DFT results

Within PBEsol + Boltzmann transport with a constant relaxation time, Ni₂B (dinickel boride) (space group I4/mcm, tetragonal) (r2SCAN-relaxed structure) (remark: the same calculation in r2SCAN missed its lab check on Hall coefficients for a constant mean free path) is found to have an ordinary R_H (B ∥ a, B → 0, 295 K) of 1.28 ×10⁻¹⁰ m³/C, a low-field ordinary R_H (295 K, H ∥ c) of -0.799 ×10⁻¹⁰ m³/C and an orientation-averaged normal Hall coefficient at 295 K (low field, negative for n-type conduction) of 0.585 ×10⁻¹⁰ m³/C.